DFT results

| crystal | system | functional | remark | result |
|---|---|---|---|---|
| amorphous HfO2 with 6.7 OH per nm² | reaction Ru(tmm)(CO)3 → Ru(tmm)(CO)2* + CO (Ru(tmm)(CO)3 = tricarbonyl(trimethylenemethane)ruthenium) at a full inhibitor layer of (dimethylamino)trimethylsilane (bound by SiMe3(NMe2) + H* → SiC3H9* + C2H7N; 2.5 per nm²), less one molecule per cell,, 1.19 nm² cell, gas at 10 Pa | transition-state theory on rev-vdW-DF2//r²SCAN+rVV10 | not checked against measurements; an unconfirmed saddle; one patch of a glass that a learned potential made; the top may be a constrained point on the way into the layer; with estimated vibrations | Arrhenius activation energy of the surface reaction starting from the adsorbed state at 250 °C 2.00 eV; log10 of the rate constant from the adsorbed state in s⁻¹ at 250 °C -6.0; log10 of the reverse rate constant in s⁻¹ at 250 °C 7.0; lg of the reactive collision probability at the surface at 250 °C -18.3 |
| amorphous SiO2 with 4.1 OH per nm² | reaction O-H* + MoO2Cl2 → O-MoO2Cl* + HCl at a full inhibitor layer of ethanol (bound by EtOH + OH* → C2H5O* + H2O; 3.4 per nm²), less one molecule per cell,, 1.45 nm² cell, gas at 10 Pa | transition-state theory on HSE06-D3(BJ)//r²SCAN+rVV10 | not checked against measurements; one patch of a glass that a learned potential made; the slab has a lower form; with estimated vibrations | Arrhenius activation energy of the surface reaction starting from the adsorbed state at 400 °C 0.74 eV; log10 of the rate constant from the adsorbed state in s⁻¹ at 400 °C 7.7; log10 of the reverse rate constant in s⁻¹ at 400 °C 8.5; k_B T² d ln k_des/dT for the gaseous product at 400 °C 0.42 eV; log10 of the desorption rate constant of the gaseous product in s⁻¹ at 400 °C 12.0; lg of the reactive collision probability at the surface at 400 °C -4.3 |
| a-Si3N4 surface bearing 4.3 NH2 groups and 4.3 NH groups per nm² | reaction N-H* + SiMe3(NEt2) → N-SiMe3* + HNEt2 (SiMe3(NEt2) = (diethylamino)trimethylsilane), 1.16 nm² cell, gas at 10 Pa | transition-state theory on r²SCAN+rVV10 | this method missed its lab check on sticking probabilities; its edge-sharing tetrahedra may be unusually reactive; one patch of a glass that a learned potential made; the slab has a lower form | Arrhenius activation energy of the surface reaction starting from the adsorbed state at 250 °C 1.49 eV; log10 of the pre-exponential factor for the reaction from the adsorbed state in s⁻¹ at 250 °C 10.7; log10 of the rate constant from the adsorbed state in s⁻¹ at 250 °C -3.7; log10 of the reverse rate constant in s⁻¹ at 250 °C -5.2; lg of the reactive collision probability at the surface at 250 °C -15.1 |
| clean (0001) surface of ruthenium | reaction HfCp(OMe)3 → C8H13HfO3* + H* (by C-H scission; HfCp(OMe)3 = (cyclopentadienyl)trimethoxohafnium) at a full inhibitor layer of (dimethylamino)trimethylsilane (bound by SiMe3(NMe2) → SiC5H14N* + ½ H2; 1.9 per nm²), less one molecule per cell,, 1.57 nm² cell, gas at 10 Pa | transition-state theory on rev-vdW-DF2//r²SCAN+rVV10 | not checked against measurements; an unconfirmed saddle; with estimated vibrations | Arrhenius activation energy of the surface reaction starting from the adsorbed state at 250 °C 0.49 eV; log10 of the rate constant from the adsorbed state in s⁻¹ at 250 °C 8.4; log10 of the reverse rate constant in s⁻¹ at 250 °C 5.7; lg of the reactive collision probability at the surface at 250 °C 0.0 |
| clean (110) surface of tungsten | reaction HfCl4 → HfCl3* + Cl* at a full inhibitor layer of trimethylamine (bound by NMe3 → C3H8N* + ½ H2; 3.4 per nm²), 1.48 nm² cell, gas at 10 Pa | transition-state theory on r²SCAN+rVV10 | not checked against measurements; from a constrained structure, not a true saddle; the inhibitors move aside, over an unknown barrier; the top may be a constrained point on the way into the layer; with estimated vibrations | Arrhenius activation energy of the surface reaction starting from the adsorbed state at 250 °C 0.26 eV; log10 of the pre-exponential factor for the reaction from the adsorbed state in s⁻¹ at 250 °C 12.1; log10 of the rate constant from the adsorbed state in s⁻¹ at 250 °C 9.7; log10 of the reverse rate constant in s⁻¹ at 250 °C 5.5; log10(forward TOF / s⁻¹) at 250 °C, without the back reaction 1.2 |
| amorphous Al2O3 with 7.2 OH/nm² | reaction O-H* + MoF6 → O-MoF5* + HF at a full inhibitor layer of acetic acid (bound by AcOH + OH* → C2H3O2* + H2O; 5.4 per nm²), less one molecule per cell,, 1.11 nm² cell, gas at 10 Pa | transition-state theory on r²SCAN+rVV10 | not checked against measurements; one patch of a glass that a learned potential made; the reference layer relaxed to a lower form; the slab has a lower form; with estimated vibrations | Arrhenius activation energy of the surface reaction starting from the adsorbed state at 400 °C 1.53 eV; log10 of the pre-exponential factor for the reaction from the adsorbed state in s⁻¹ at 400 °C 10.3; log10 of the rate constant from the adsorbed state in s⁻¹ at 400 °C -1.2; log10 of the reverse rate constant in s⁻¹ at 400 °C 2.7; lg of the reactive collision probability at the surface at 400 °C -13.4 |
| bare Mo(110) | reaction SiMe2(NMe2)2 → C6H17N2Si* + H* (by C-H scission; SiMe2(NMe2)2 = bis(dimethylamino)dimethylsilane), 1.12 nm² cell, gas at 10 Pa | transition-state theory on optB88-vdW//r²SCAN+rVV10 | r2SCAN+rVV10 missed its lab check on sticking probabilities; crowded by its periodic images; with estimated vibrations | Arrhenius activation energy of the surface reaction starting from the adsorbed state at 250 °C 0.19 eV; log10 of the rate constant from the adsorbed state in s⁻¹ at 250 °C 11.4 |
| bare Cu(111) | reaction HfCp(NMe2)3 → Hf(C5H5)(NMe2)2* + NMe2* (HfCp(NMe2)3 = (cyclopentadienyl)tris(dimethylamido)hafnium) at a full inhibitor layer of butanethiol (bound by BuSH → C4H9S* + ½ H2; 6.1 per nm²), 1.48 nm² cell, gas at 10 Pa | transition-state theory on rev-vdW-DF2//r²SCAN+rVV10 | not checked against measurements; a surface atom is drawn up, over an unknown barrier; from a constrained structure, not a true saddle; includes a rearrangement of the surface; the inhibitors move aside, over an unknown barrier; with estimated vibrations | Arrhenius activation energy of the surface reaction starting from the adsorbed state at 250 °C 2.66 eV; log10 of the rate constant from the adsorbed state in s⁻¹ at 250 °C -15.9; lg of the reactive collision probability at the surface at 250 °C -31.6 |
| TiN (100), bare | reaction [C2H3O2]* + MoO2Br2 → Br* + [C2H3O2]MoO2Br* at a full inhibitor layer of acetic acid (bound by AcOH → C2H3O2* + ½ H2; 5.6 per nm²), 1.78 nm² cell, gas at 10 Pa | transition-state theory on r²SCAN+rVV10 | not checked against measurements; from a constrained structure, not a true saddle; the adsorbed precursor is ionized, so this holds only at about one per cell; the constraint may raise the top; with estimated vibrations | Arrhenius activation energy of the surface reaction starting from the adsorbed state at 400 °C 1.23 eV; log10 of the pre-exponential factor for the reaction from the adsorbed state in s⁻¹ at 400 °C 11.1; log10 of the rate constant from the adsorbed state in s⁻¹ at 400 °C 1.9; log10(forward TOF / s⁻¹) at 400 °C, without the back reaction -5.5 |